Computed values

We ran HISS on Mo on Al's site in wurtzite AlN (P63mc) (net spin 2 μB at charge +1 and 1 μB at charge 0) (remark: the spin is unsure) and found that its mass-weighted displacement ΔQ between the charge states (+1/0) is 1.74 amu^½ Å and its largest displacement of an atom between the charge states (+1/0) is 0.15 Å.
When a manganese dopant on a hafnium site (Mn_Hf) in monoclinic hafnium oxide (No. 14) (charge -2, 5 unpaired electrons, no free-carrier scattering, 1e20 defects/cm³, averaged over directions) is calculated with PBEsol (partly with r2SCAN force constants) + T-matrix and Boltzmann transport (remark: the same calculation in r2SCAN missed its lab check on dopants that give free carriers; the defect's scattering is probably a little low; leaves out scattering by the defect's spin or reorientation; the host's anharmonic force constants fit less well than usual), the lattice thermal conductivity at 300 K (free paths limited by boundaries to 20 nm) is 4.82 W/(m K), the lattice thermal conductivity at 300 K (free paths limited by boundaries to 100 nm) is 7.29 W/(m K) and the lattice thermal conductivity at 300 K (free paths limited by boundaries to 1000 nm) is 10.0 W/(m K).
When a tantalum dopant on a zirconium site adjacent to a native oxygen interstitial (Ta_Zr–Oᵢ) in monoclinic zirconia (No. 14) (charge 0, spin 1/2, about C1 symmetry, nucleus: Zr with 8 O at 2.08 to 2.36 Å, 2.11 Å from the atom with the most spin) is calculated with HSE (remark: this charge is never the stable one; the isotropic part lacks core polarization), the axial ⁹¹Zr hyperfine coupling b (A∥ = a + 2b) is 0.39 MHz.
We ran r2SCAN+rVV10 on a single CuInP₂S₆-type layer of CuSbP₂S₆ (uniform polarization reversal at fixed lattice, starting with the dipole pointing up, s is the path length over all atoms) (remark: not checked against measurements) and found that its electrostatic potential step at s = 0.32 Å (vacuum above minus below) is 0.23 V, its electrostatic potential step at s = 0.69 Å (vacuum above minus below) is 0.20 V, its electrostatic potential step at s = 1.06 Å (vacuum above minus below) is 0.13 V, its electrostatic potential step at s = 1.45 Å (vacuum above minus below) is 0.06 V, its electrostatic potential step at s = 1.71 Å (vacuum above minus below) is 0.06 V and its electrostatic potential step at s = 2.08 Å (vacuum above minus below) is 0.00 V.